Simulation summary

According to GAM, a vanadium(III) fluoride(001) slab (#62) (7.8 Å film) has a density of states within about 0.2 eV of the Fermi level of 0.469 states/eV per atom, a spin polarisation near the Fermi level of 100 % and a largest spin moment on one atom of 2.270 μB.